First-principles data

With hybrid DFT (HSE06), we obtain for beryllium platinum sulfide (BePt₄S₅) [P4̄m2] a calculated bandgap of 1.83 eV.
Calculations on Ba4Sr7GaSb9 [Iba2] with hybrid DFT (HSE06) yield a calculated bandgap of 1.27 eV.
With DD-RSH-CAM with spin-orbit coupling, we obtain for scandium rhodium oxide (ScRhO₃) [R3̄] a calculated bandgap of 4.41 eV.
With hybrid DFT (HSE06), we obtain for SbS2 [C2/m] a calculated bandgap of 1.72 eV.
Calculations on ThHf3Zr4TeS23 [Pm] with TASK yield a calculated bandgap of 0.83 eV.
With hybrid DFT (HSE06), we obtain for ZnSe [P4/nmm] a calculated bandgap of 2.66 eV. In the lab, ZnSe (phase not stated) shows a band gap of 2.7 eV (300 K, direct; zincblende and wurtzite not distinguished).
With DD-r2SCANH with spin-orbit coupling, we obtain for thallium vanadium oxide (Tl₅VO₅) [I4̄] a calculated bandgap of 2.58 eV.
With DFT (r2SCAN), we obtain for niobium cobalt boride (Nb₂CoB₂) [Immm] a calculated bandgap of 0.00 eV.